{"formula": "one Ti adatom on strained Cu(100) (ε_xx = ε_yy = +1.5%)", "xc": "RPBE", "remark": "the same calculation in r2SCAN+rVV10 missed its lab check on metal adatoms", "adsorption energy relative to the free atom (negative = bound) [eV]": -3.120}